DFT results

SiH<sub>2</sub>Cl<sub>2</sub> on fluorinated anatase TiO<sub>2</sub>(001) exposing 4.7 terminal F per 100 Å², coverage 0.78 per nm², reacted: split into SiH2Cl (on O and Ti) and Cl (on Ti), 1 Si-Cl bond opened | ωB97M-V//r²SCAN+rVV10 (remark: not checked against measurements; the real surface's reconstruction is left out; other products may be lower) | reaction energy for chemisorption from the gas, with reaction at the surface (negative = exothermic): -0.86 eV